Calculations on a Si atom (bonded to 3 Si at 2.35 to 2.42 Å; 2.1 Å from the defect's centre; 8.8 Å into the Si from the interface) at a Si vacancy (charge -2; 8.6 Å into the Si from the interface) in a stack of SiO2 on Si(110) with r²SCAN ΔSCF on HSE06 geometries (remark: atoms' shifts narrowly missed their lab check; one small model of the interface; the frozen core made Si's shifts 12% too large in test molecules) yield a Si 2p core-level shift relative to the mean binding energy inside defect-free Si of -0.96 eV. With r²SCAN ΔSCF on HSE06 geometries, we obtain for a Si atom (bonded to 4 C at 1.85 to 1.90 Å; 3.6 Å from the defect's centre; 5.8 Å into the 4H-SiC from the interface at the Si face (0001) of 4H-SiC) at interstitial H (charge -1; 7.0 Å into the 4H-SiC from the interface at the C face (000-1) of 4H-SiC) in a stack of SiO2 on the polar faces of 4H-SiC (model 3) (remark: atoms' shifts narrowly missed their lab check; one small model of the interface; the frozen core made Si's shifts 12% too large in test molecules) a Si 2p XPS chemical shift from the mean binding energy in the defect-free 4H-SiC interior of -0.43 eV. With r²SCAN ΔSCF on HSE06 geometries, we obtain for a Si atom (bonded to 1 O at 1.68 Å and 3 Si at 2.39 to 2.54 Å; 1.3 Å from the defect's centre; 0.4 Å into the Si from the Si/SiO2 interface at the channel's lower face) at an O vacancy (charge 0; 0.2 Å into the Si from the Si/SiO2 interface at the channel's lower face) in a stack of HfO2/SiO2 (IL)/Si(001) (remark: atoms' shifts narrowly missed their lab check; one small model of the interface; the frozen core made Si's shifts 12% too large in test molecules) a Si 2p core-level shift relative to the mean binding energy inside defect-free Si of 1.30 eV.